Calculated properties

C2H6Zn (P2_1/c, no. 14), at 8 GPa; LDA; m_h* (harmonic average over directions) 1.235 m_0
Ba2ZnB2O6 (R-3m, no. 166); WC; m_h* (harmonic average over directions) 1.229 m_0
Ga4Al4Te3SeS4 (P3m1, no. 156), -1.5% axial strain in the [11-20] direction; r2SCAN+D3(BJ) (remark: doubtful); m_h* (harmonic average over directions) 0.280 m_0
C13H10N4O5 (C2, no. 5), at 2 GPa; r2SCAN+D3(BJ) (remark: doubtful); m_h* (harmonic average over directions) 2.600 m_0
Mo4S6TeSe (Pm, no. 6); vdW-DF2; m_h* (harmonic average over directions) 0.940 m_0
Ca8BiSbTe4Br2 (C222); PBEsol; m_h* (harmonic average over directions) 0.255 m_0
LaHfNO2 (Pmma, no. 51); PBEsol; m_h* (harmonic average over directions) 0.580 m_0
CaSbO3 (C2/m, no. 12), cell parameters taken from SrSbO3; r2SCAN (remark: doubtful); m_h* (harmonic average over directions) 1.089 m_0
Rb2Al2As2O (C2/m, no. 12); LDA (remark: doubtful); m_h* (harmonic average over directions) 1.195 m_0
AlPTe2Se2 (P1, no. 1); r2SCAN+D3(BJ) (remark: doubtful); m_h* (harmonic average over directions) 0.635 m_0
Al2TeS4 (C2/m, no. 12), +3% [010]/[100] shear strain; GLLB-SC; m_h* (harmonic average over directions) 1.129 m_0
zinc-blende MgSe (F-43m); r2SCAN; m_h* (harmonic average over directions) 0.571 m_0
Ca2TiO4 (P4_122, no. 91), under uniaxial strain of +1.5% in the [001] direction, other dimensions fixed; r2SCAN; m_h* (harmonic average over directions) 2.150 m_0
ordered AlP0.2Sb0.8 (R3m, no. 160), (0001) biaxial strain, ε = +1.5%; PBEsol (remark: doubtful: the gap is so narrow that the bands may be inverted); m_h* (harmonic average over directions) 0.183 m_0
AlB4As5 (Imm2, no. 44); GFN1-xTB (tight binding) (remark: doubtful); m_h* (harmonic average over directions) 0.258 m_0
KFeHf2O6 (Amm2); PBEsol (remark: not the ground state; doubtful); m_h* (harmonic average over directions) 1.939 m_0